Q: What does r2SCAN give for MgAl<sub>3</sub>SnN<sub>5</sub> [P2<sub>1</sub>, No. 4]?
A: The shear modulus is 99 GPa and the Young's modulus is 250 GPa.

Task: estimate the r2SCAN+rVV10 result for hafnium silicon selenide [I4/mmm, No. 139].
Answer: shear modulus 49 GPa and Young's modulus 115 GPa

Task: estimate the r2SCAN result for Ca<sub>3</sub>Pb<sub>3</sub>Bi<sub>6</sub>Te<sub>16</sub> [R-3m, No. 166].
Answer: shear modulus 6 GPa and Young's modulus 17 GPa

Task: estimate the r2SCAN result for KCu<sub>4</sub>TeS<sub>2</sub> [P4/mmm, No. 123].
Answer: shear modulus 23 GPa and Young's modulus 60 GPa

Task: estimate the r2SCAN result for SrZrB<sub>2</sub>S<sub>6</sub> [R-3, No. 148].
Answer: shear modulus 20 GPa and Young's modulus 54 GPa

Q: What does r2SCAN give for CuZn10Ga3Al4V6N24 [P1]?
A: The shear modulus is 79 GPa and the Young's modulus is 208 GPa.

Task: estimate the r2SCAN+rVV10 result for half-Heusler MgPtSb [F-43m].
Answer: shear modulus 39 GPa and Young's modulus 103 GPa

Task: estimate the r2SCAN result for CsRh3O6 [C2/m].
Answer: shear modulus 43 GPa and Young's modulus 114 GPa

Q: What does r2SCAN give for Os<sub>4</sub>ZnAl<sub>6</sub>Ge [P2, No. 3]?
A: The shear modulus is 119 GPa and the Young's modulus is 299 GPa.

Q: What does r2SCAN give for CaInN [P6<sub>3</sub>mc, No. 186]?
A: The shear modulus is 50 GPa and the Young's modulus is 121 GPa.

Q: What does PBEsol give for V2RuB2 [Pmmn]?
A: The shear modulus is 208 GPa and the Young's modulus is 505 GPa.

Task: estimate the r2SCAN result for MgPt4P [P4/mmm].
Answer: shear modulus 39 GPa and Young's modulus 107 GPa

Q: What does r2SCAN give for SrIr2Si2 [I4/mmm]?
A: The shear modulus is 92 GPa and the Young's modulus is 218 GPa.

Q: What does r2SCAN+rVV10 give for Sb<sub>2</sub>SeS<sub>2</sub> [R-3m, No. 166]?
A: The shear modulus is 22 GPa and the Young's modulus is 54 GPa.

Task: estimate the r2SCAN result for BaYSc<sub>4</sub>Te<sub>8</sub> [P2/m, No. 10].
Answer: shear modulus 23 GPa and Young's modulus 56 GPa

Task: estimate the r2SCAN result for manganese diboride [Pnma, No. 62].
Answer: shear modulus 236 GPa and Young's modulus 560 GPa